Calculated properties

r2SCAN run on NiSi (nickel monosilicide) in Pnma, pair of substitutional As on the Si site and off-centre substitutional N on the Ni site, MnP type structure, 96-site supercell, 3.21 Å apart, on lattice sites 3.93 Å apart, sharing 1 host neighbour, N beside 3 Si and 1 Ni finished: minimum N-Si distance = 1.80 Å, offset Δr(N) from the lattice site = 1.04 Å